DFT-r2SCAN run on CsCl-type RuAl, sulfur atom occupying an aluminum lattice site (remark: not checked against measurements) finished: isotropic principal value of the elastic dipole (positive if it expands the crystal) = -3.0 eV
DFT-HSE06 run on MgO [Fm-3m], Sn on Mg's site, in its lowest form at each charge (remark: not checked against measurements) finished: isotropic principal value of the elastic dipole (positive if it expands the crystal) (charge 0) = 18.0 eV
DFT-HSE06 run on c-Si, substitutional silver impurity, in its lowest form at each charge (remark: the spin is unsure) finished: isotropic principal value of the elastic dipole (positive if it expands the crystal) (charge 0) = 3.5 eV
DFT-r2SCAN run on zinc-blende SiGe, selenium atom occupying a silicon lattice site, an ordered alloy, in its lowest form at each charge (remark: not checked against measurements) finished: isotropic principal value of the elastic dipole (positive if it expands the crystal) (charge 0) = 5.0 eV